First-principles data

When ordered InSb$_{2}$O$_{4}$Br$_{0.5}$Cl$_{0.5}$ (space group I4/mmm) is calculated with rSCAN, the directionally averaged hole effective mass (harmonic mean) is 0.732 m_0.

When InGa6As7 (space group R3) (on the lattice of InGa6P7) is calculated with DFT (PBEsol) (remark: doubtful), the conduction-band effective mass is 0.06 m_0.

When NiAu$_{2}$InBi (space group P3m1) (using the PdAu$_{2}$InBi cell parameters) is calculated with hybrid DFT (HSE06), the density of electronic states g(E) within roughly 0.2 eV on either side of the Fermi level is 0.435 states/eV per atom.

When WNi$_{2}$Ga (space group P4/mmm) is calculated with DFT (PBEsol), the elastic Debye temperature θ$_{D}$ is 385.0 K.